Simulation summary

| compound | case | method | remark | isotropic ³¹P hyperfine coupling a [MHz] | axial ³¹P hyperfine coupling b (A∥ = a + 2b) [MHz] |
|---|---|---|---|---|---|
| beta-silicon nitride | (P_Si–P_Si) defect complex, charge +1, spin 1/2, about C1 symmetry, nucleus: P with 4 N at 1.58 to 1.67 Å, part of the defect, 3.11 Å from the atom with the most spin | HSE06 | this charge is never the stable one; the isotropic part lacks core polarization | 115 | 16.1 |